Calculated properties

DFT (PBEsol) run on SrNi₂In₂ (space group C2/m, no. 12) (remark: without LO-TO splitting) finished: top optical phonon = 231 cm-1
DFT (PBEsol) run on Ni3GeSi (space group P-6m2) (remark: without LO-TO splitting) finished: top optical phonon = 446 cm-1
MACE-MPA-0 (machine-learned potential) run on Fe₅Rh (space group C2/m, no. 12) (remark: without LO-TO splitting) finished: top optical phonon = 256 cm-1
rVV10 run on IrSnSe₄ (space group C2/m, no. 12) (remark: without LO-TO splitting) finished: top optical phonon = 199 cm-1
DFT (PBEsol) run on Cu₂AsSe₂S (space group Cmc2₁, no. 36) (remark: without LO-TO splitting) finished: top optical phonon = 339 cm-1
PET-OMAD-S (machine-learned potential) run on Cu₂CdSiSSe₃ (space group Cm, no. 8) (remark: without LO-TO splitting) finished: top optical phonon = 454 cm-1
DFT (PBEsol) run on Ba₄PBiO (space group I4mm, no. 107) (remark: without LO-TO splitting) finished: top optical phonon = 290 cm-1
rVV10 run on HfSn₃S₅Se₃ (space group Pm, no. 6) (remark: without LO-TO splitting) finished: top optical phonon = 308 cm-1
SevenNet-l3i5 (machine-learned potential) run on HfTi₂AlN (space group Cmcm, no. 63) (remark: without LO-TO splitting) finished: top optical phonon = 507 cm-1
PET-OMAD-S (machine-learned potential) run on Rh₃Zn₂Sb (space group P-3m1, no. 164) (remark: without LO-TO splitting) finished: top optical phonon = 204 cm-1
DFT (PBEsol) run on LaCu₂Zn₄ (space group I4/mmm, no. 139) (remark: without LO-TO splitting) finished: top optical phonon = 214 cm-1
EAM (force field) run on CoAgAl₂ (space group P-3m1, no. 164) (remark: doubtful: it relaxed to a cell whose proportions differ from the given one's by over 8%; without LO-TO splitting) finished: top optical phonon = 287 cm-1
PET-MAD-S 1.6+D3(BJ) (machine-learned potential) run on Ba₂AuP (space group Fm-3m, no. 225) (remark: without LO-TO splitting) finished: top optical phonon = 150 cm-1
SevenNet-0 (machine-learned potential) run on ZrNbN (space group P4/nmm, no. 129) (remark: without LO-TO splitting) finished: top optical phonon = 495 cm-1
DFT (PBEsol) run on TaRh4Al5 (space group P4/mmm) (remark: without LO-TO splitting) finished: top optical phonon = 406 cm-1
DFT (PBEsol) run on TiMnFeCo (space group F-43m) (remark: without LO-TO splitting) finished: top optical phonon = 270 cm-1
SevenNet-l3i5+D3(BJ) (machine-learned potential) run on Cd3Hg2STe4 (space group P1) (remark: without LO-TO splitting) finished: top optical phonon = 242 cm-1
DFT (r2SCAN) run on MgHgS2 (space group Cm) (remark: without LO-TO splitting) finished: top optical phonon = 348 cm-1
DFT (PBEsol) run on CaNi₄Sb₂ (space group P4₂/mnm, no. 136) (remark: without LO-TO splitting) finished: top optical phonon = 252 cm-1
MACE-MPA-0 (machine-learned potential) run on CaHgO2 (space group P63/mmc) (remark: without LO-TO splitting) finished: top optical phonon = 741 cm-1
DFT (PBEsol) run on SrPtPdO₆ (space group P312, no. 149) (remark: without LO-TO splitting) finished: top optical phonon = 643 cm-1
MACE-MPA-0 (machine-learned potential) run on TiPd₂Zn₃ (space group P4mm, no. 99) (remark: without LO-TO splitting) finished: top optical phonon = 214 cm-1
PET-OMAD-S (machine-learned potential) run on CdZn₄Se₂Te₃ (space group Cm, no. 8) (remark: without LO-TO splitting) finished: top optical phonon = 214 cm-1
DFT (PBEsol) run on Ta₂RuPt (space group I4/mmm, no. 139) (remark: without LO-TO splitting) finished: top optical phonon = 207 cm-1